Calculated properties

| Compound | Symmetry | Case | Method | Remark | Result |
|---|---|---|---|---|---|
| SnTiPb$_{18}$O$_{22}$ | #79 | - | HSE06+D3 | - | energy of formation -1.3 eV/atom |
| Ru$_3$Ta | #187 | P interstitial (P$_{\mathrm{i}}$) | r2SCAN | with the framework broken | binding energy of one added P atom 0.10 eV |